Simulation summary

Hf3TiNi2Si4 in Amm2, No. 38 / MACE-MPA-0 (machine-learned potential) / volume 15.1 Å³ per atom
Co2Pt2Cu3 (100) surface in C2/m, No. 12, 10.2 Å film / PET-OMat-S (machine-learned potential) / surface energy 2.04 J/m²
Ca2HgI4 in R-3m, No. 166, neutral vacant Ca site (VCa), 28-atom cell / evGW0@r2SCAN / calculated gap between filled and empty levels 3.205 eV
VW4Si10 (001) surface in Fmmm, No. 69, 11.3 Å film / rev-vdW-DF2 (remark: doubtful: it includes the strain energy of another functional's geometry) / surface energy 2.63 J/m²
CaAuAs in P63mc, (11-20) surface, 8.8 Å film / r2SCAN (remark: doubtful) / surface energy 0.81 J/m²
ordered SrS0.25Se0.75 in Cmmm, No. 65 / HSE06 / lattice constant a 8.789 Å / lattice constant b 12.43 Å / lattice constant c 4.393 Å / density 4.287 g/cm³ / mean distance to the nearest neighbour 3.090 Å / mean distance from Se to its 6 nearest neighbours 3.119 Å
YCu4P2 in P42/mnm, No. 136 / r2SCAN / density of states within about 0.4 eV of the Fermi level 0.238 states/eV per atom
CsSnSb in P63mc, No. 186, substitutional Te on the Sb site (TeSb), 1 in 8 / HSE06 / calculated gap between filled and empty levels 0.000 eV
Cu4MnTe2Se2 in C2, No. 5 / HSE06 / largest spin moment on one atom 4.184 μB
CaHOF (100) surface in Pmn21, No. 31, 7.0 Å film / PBEsol / electron affinity 1.66 eV
MgHfZrZn (110) surface in P4mm, No. 99, 8.7 Å film / PBEsol / work function 3.77 eV
CsAg3Se2 in C2/m, (100) surface, 22.8 Å film / HSE06 / ionization potential 4.21 eV